FePt2Ga (100) (space group I4/mmm), 3.9 Å thick layer by HSE06 (remark: doubtful: the cells may be in different spin or electronic states, so their differences needn't come from the stated change) → vacuum work function 4.75 eV
MgSn4Te5 (space group C2/m), Pb substituting for Sn (site 2 of 2), 1 in 12 by rev-vdW-DF2 (remark: doubtful: it includes the strain energy of another functional's geometry) → substitutional energy -0.25 eV
Ba2Cd2Se3SO16 (space group P1) by r2SCAN → electron effective mass m* 0.52 mₑ
InGa4NAs4 (space group Cm), neutral As-on-Ga antisite (site 4 of 4), 30-atom cell, from the pure elements by r2SCAN+D3(BJ) (remark: doubtful) → formation energy 2.67 eV
Y4Al2O, (100) slab, thickness ≈ 11 Å, indices referred to the ordered cell, Er substituted for the outermost Y by PBEsol → electronic DOS in a window of about ±0.2 eV centered on the Fermi energy 1.478 states/eV per atom, spin polarisation near the Fermi level -54.31 %, maximum site-projected spin moment 2.404 Bohr magnetons
GaBP2 (space group P3m1) by r2SCAN → lattice constant a 3.508 Å, unit-cell edge length c 11.84 Å
TaNbN (space group Cm), S substituting for N (site 2 of 2), 11.1% S by r2SCAN → lattice constant a 5.367 Å, lattice parameter b 9.298 Å, unit-cell edge length c 5.002 Å, average distance from the dopant site to its 6 nearest neighbors 2.320 Å, change in average atomic volume 3.520 %
HfZrSe3Te (space group C2/m), isolated sheet, 2-layer by HISS → valence band maximum below the vacuum level 5.88 eV
Ta4Nb4CN3 (space group P3m1), neutral N vacancy (site 1 of 3), 48-atom cell, from the pure elements by PET-MAD-S 1.6 (machine-learned potential) → formation energy 2.88 eV
MoNiB2, (001) slab, thickness ≈ 13 Å, indices referred to the ordered cell, Pt substituted for the outermost Ni by HSE06 → electronic DOS in a window of about ±0.2 eV centered on the Fermi energy 0.249 states/eV per atom
BiAlO3, (100) slab, approximately 8 Å thick, indexed in the unit cell of the ordered structure by LDA → CBM depth below vacuum 3.49 eV
In7GaP7As (space group Pm) by r2SCAN → lattice constant a 7.192 Å, lattice parameter b 4.142 Å, unit-cell edge length c 13.62 Å